formula & symmetry & system & method & result \\
\hline
Cs$_{3}$GdF$_{6}$ & Ia$\bar{3}$, #206 & - & r2SCAN+rVV10 & enthalpy of formation -3.5 eV per atom \\
Ir$_{10}$Au$_{22}$Be$_{15}$ & I4/mmm, #139 & - & DFT (r2SCAN) & enthalpy of formation -0.3 eV per atom \\
CoHfO$_{3}$ & R$\bar{3}$, #148 & neutral point defect V$_{O}$ & r2SCAN+U & change in net magnetic moment per vacancy 2 Bohr magnetons \\
HfGeO$_{4}$ (hafnium germanate) & I4$_{1}$/a, #88 & neutral point defect V$_{O}$ & r2SCAN with the RPA's correction & V_O formation energy (RPA-corrected) 4.61 eV \\
Dy$_{12}$Si$_{12}$O$_{41}$ & C2/m, #12 & - & DFT (r2SCAN) & enthalpy of formation -3.5 eV per atom \\
CaCoNiSi2 & I-4m2 & - & DFT (r2SCAN) & average vacancy-set energy 2.09 eV \\
Cu$_{2}$SiTe$_{3}$ & Cc, #9 & - & r2SCAN+rVV10 & G 29 GPa; E 75 GPa \\
NaAg$_{2}$Mg$_{2}$Ga$_{3}$S$_{8}$ & P2, #3 & (120) face & DFT (r2SCAN) & surface energy σ 0.5 J/m² \\
ScSbO4 & P2/c & - & r2SCAN+rVV10 & bulk modulus B$_{0}$ 185 GPa \\
MoSiO$_{5}$ & Pnma, #62 & - & r2SCAN+U+rVV10 & enthalpy of formation -2.3 eV per atom \\
Zn$_{2}$OH(OH) & Cmc2$_{1}$, #36 & - & an optimally tuned hybrid (PBE-based, with a spin-orbit correction) & calculated difference between the minimum direct gap and the fundamental gap with the optimally tuned hybrid functional 0.34 eV \\
La$_{2}$RhTaO$_{7}$ & Imma, #74 & - & DFT (r2SCAN) & calculated band gap 0.6 eV \\
Mn$_{5}$Sc$_{3}$Ti$_{4}$O$_{16}$ & P2, #3 & - & DFT (r2SCAN) & density ρ 4.36 g/cm3; energy above the convex hull of competing phases 49 meV per atom; cohesive energy 6.23 eV per atom \\
Rh5CuZnIn5 & Pmn21 & no spin & r2SCAN+rVV10 & cell volume per atom 16 Å³ per atom \\
TlIn$_{5}$GaO$_{9}$F$_{3}$ & P1, #1 & - & hybrid DFT (HSE06) & calculated band gap 2.4 eV \\
Li$_{3}$Ag$_{2}$AuGa$_{4}$Al$_{2}$O$_{12}$ & Cmcm, #63 & - & DFT (r2SCAN) & bulk modulus B$_{0}$ 154 GPa \\
Zr12Si8SeS3 & P-1 & - & DFT (LDA) & cell volume per atom 17 Å³ per atom \\
Al$_{3}$C & R$\bar{3}$m, #166 & (10$\bar{1}$1) face & DFT (r2SCAN) & surface energy σ 1.4 J/m² \\
Na$_{2}$Sc$_{4}$S$_{5}$ & P$\bar{3}$m1, #164 & - & r2SCAN+rVV10 & density ρ 2.88 g/cm3; energy above the convex hull of competing phases 24 meV per atom; cohesive energy 5.03 eV per atom; electronic density of states at the Fermi level N(E$_{F}$) 0.40 per eV per atom \\
AlTiAsO6 & P42nm & interstitial F & r2SCAN, against HSE06's band edges & donor depth below E$_{c}$ 1.51 eV; min(E$_{T}$ − E$_{V}$, E$_{C}$ − E$_{T}$) for the deepest defect level 1.51 eV; acceptor CTL w.r.t. VBM 1.74 eV \\
Na$_{3}$TlY$_{4}$Se$_{2}$S$_{6}$ & R$\bar{3}$m, #166 & - & DFT (r2SCAN) & enthalpy of formation -2.0 eV per atom \\
Hf$_{2}$TaC$_{3}$ & P$\bar{3}$m1, #164 & - & DFT (r2SCAN) & G 217 GPa; E 516 GPa \\
RbGaS$_{2}$ & C2/c, #15 & point defect P$_{S}$ & r2SCAN, against HSE06's band edges & donor depth below E$_{c}$ 3.02 eV; acceptor CTL w.r.t. VBM 1.87 eV; min(E$_{T}$ − E$_{V}$, E$_{C}$ − E$_{T}$) for the deepest defect level 1.87 eV; classical capture barrier 0.90 eV \\
LaCu$_{5}$P$_{3}$ & Cmcm, #63 & - & DFT (r2SCAN) & bulk modulus B$_{0}$ 123 GPa \\